{"formula": "H-covered GaN(10-10) at a coverage of 12.2 H atoms/nm², starting from the clean surface", "case": "reaction 1/2 H2(g) → H(surface), simulation cell with a 0.99 nm² cross-section parallel to the surface", "xc": "(RPA+rSE)@PBEsol//r²SCAN+rVV10", "remark": "not checked against measurements", "mean reaction energy (from zero up to this coverage) [eV]": -0.83}
{"formula": "β-phase Si₃N₄(10-10) with 4.5 nm⁻² NH₂ and 4.5 nm⁻² NH, with 3.0 nm⁻² NH₂ exchanged for Br", "case": "reaction NH2(surface) + HBr(g) → Br(surface) + NH3(g), simulation cell with a 1.32 nm² cross-section parallel to the surface", "xc": "r²SCAN+rVV10", "remark": "not checked against measurements", "mean reaction energy (from zero up to this coverage) [eV]": -0.06, "mean reaction energy (from 1.5 per nm² up to this coverage) [eV]": 0.04}
{"formula": "F-covered HfN(100) at a coverage of 9.8 F atoms/nm², starting from the clean surface", "case": "reaction HF(g) → F(surface) + 1/2 H2(g), simulation cell with a 0.81 nm² cross-section parallel to the surface", "xc": "rev-vdW-DF2//r²SCAN+rVV10", "remark": "not checked against measurements; a rebuilt layer, which a real surface needn't reach; r2SCAN+rVV10's magnetism here may be an artefact", "mean reaction energy (from zero up to this coverage) [eV]": -2.17}
{"formula": "H-saturated Ge(111) (one H bonded to each top Ge atom) after 0.8 HF per nm² have been adsorbed", "case": "reaction HF(g) → HF(surface, split or whole), simulation cell with a 1.25 nm² cross-section parallel to the surface", "xc": "r²SCAN+rVV10", "remark": "this method missed its lab check on metals; a rebuilt layer, which a real surface needn't reach", "mean reaction energy (from zero up to this coverage) [eV]": 0.26}